DFT results

1. PaHTeBr (R3m): r2SCAN+rVV10 net magnetic moment 0.25 μB per atom
2. Fe10Si (C2/m): DFT (r2SCAN) net magnetic moment 2.29 μB per atom
3. MoBaTl₂Br₈ (P2/m, No. 10): r2SCAN+U+rVV10 net magnetic moment 0.17 μB per atom
4. GaNi₂Co₂ (R-3m, No. 166): DFT (r2SCAN) net magnetic moment 0.00 μB per atom
5. RhCoLaP₂ (I-4m2, No. 119): DFT (r2SCAN) net magnetic moment 0.00 μB per atom
6. WFeP (Pnma): DFT (r2SCAN) net magnetic moment 0.00 μB per atom
7. La4Rh7P6 (Im-3m): DFT (r2SCAN) net magnetic moment 0.02 μB per atom
8. MnLiNaO₃ (C2/m, No. 12): r2SCAN+U net magnetic moment 0.50 μB per atom
9. Ca3Ac2Sb3O14 (C2/m): DFT (r2SCAN) net magnetic moment 0.05 μB per atom
10. RhFr₂O₃ (Cmcm, No. 63): r2SCAN+rVV10 net magnetic moment 0.00 μB per atom
11. Al₄Sc₄Y₅ (C2/m, No. 12): DFT (r2SCAN) net magnetic moment 0.00 μB per atom
12. ScZr2Rh (P4mm): DFT (r2SCAN) net magnetic moment 0.20 μB per atom
13. MnCuNaCl₆ (P312, No. 149): r2SCAN+U net magnetic moment 0.33 μB per atom
14. PtBaSbO₆ (P312, No. 149): DFT (r2SCAN) net magnetic moment 0.11 μB per atom
15. PuRb₂Br₆ (Fm-3m, No. 225): r2SCAN+rVV10 net magnetic moment 0.00 μB per atom
16. TiAl₂La₃O₉ (C2/m, No. 12): r2SCAN+U net magnetic moment 0.00 μB per atom
17. V₂MnTl₃F₉ (P-3m1, No. 164): r2SCAN+U net magnetic moment 0.33 μB per atom
18. CuGeO3 (C2/m): r2SCAN+U+rVV10 net magnetic moment 0.00 μB per atom
19. MnLi₂SiS₄ (Pna2₁, No. 33): DFT (r2SCAN) net magnetic moment 0.00 μB per atom
20. AmLiCl₄ (I4₁/a, No. 88): DFT (r2SCAN) net magnetic moment 1.00 μB per atom
21. C₁₄H₂₆AuF₆N₁₀Ni₂O₄P (P-1, No. 2): r2SCAN+rVV10 net magnetic moment 0.00 μB per atom
22. PdZr₄Si (P4/mcc, No. 124): DFT (r2SCAN) net magnetic moment 0.00 μB per atom
23. HfNpK₂S₄ (P2/m, No. 10): DFT (r2SCAN) net magnetic moment 0.00 μB per atom
24. RhCeSi (Pnma, No. 62): DFT (r2SCAN) net magnetic moment 0.00 μB per atom